When rhombohedral YOBr (yttrium oxybromide) in R3̄m is calculated with HSE06+D3, the theoretical band gap is 4.94 eV. We ran PBEsol+SOC on tetragonal MnPtCu₂ in P4/mmm and found that its density of states within about 0.2 eV of the Fermi level is 0.347 states/eV per atom, its largest spin moment on one atom is 3.791 μB and its largest orbital moment on one atom, in size is 0.042 μB. We ran HSE06+D3 on triclinic C₄Br₄S₃ in P1̄ ((010) biaxial strain, ε = +0.75%) (remark: doubtful) and found that its hole mass (harmonic mean over directions) is 3.283 m_e. When trigonal ZrNb₂Si₂C₅ in P3m1 (P3m1 atomic arrangement with 10% mixed pairs) is calculated with r²SCAN, the theoretical band gap is 0.00 eV. We ran r²SCAN on Ta2TiGe3C6 in P3m1 and found that its lattice constant a is 3.289 Å, its lattice constant c is 16.58 Å, its density is 7.482 g/cm³ and its mean distance to the nearest neighbour is 2.014 Å. We ran AM05 on TiGa2 in Cmmm and found that its density of states within about 0.2 eV of the Fermi level is 0.397 states/eV per atom. We ran r2SCAN+D3(BJ) on rhombohedral B₅PAs₃Sb in R3m ((0001) biaxial strain, ε = +0.5%) and found that its mean electron effective mass is 0.31 electron masses. When triclinic Ir₈Te₅S₇ in P1 ((001) biaxial strain, ε = -1.2%) is calculated with PBE0-1/3, the theoretical band gap is 1.68 eV. When hexagonal LaCu₃Al₂ in P6/mmm is calculated with PBEsol+SOC (remark: doubtful), the density of states within about 0.2 eV of the Fermi level is 0.476 states/eV per atom. We ran HSE06+D3 on rhombohedral ZrTeFI in R3m (R3m atomic arrangement with 40% mixed pairs) and found that its theoretical band gap is 1.41 eV. We ran r²SCAN on orthorhombic CrMnAs₂ in Pmn2₁ (remark: doubtful: it includes the strain energy of another functional's geometry) and found that its formation energy is -0.21 eV per atom. When orthorhombic WO₂ (tungsten dioxide) in Pbcn is calculated with LAK, the density of states within about 0.4 eV of the Fermi level is 0.224 states/eV per atom.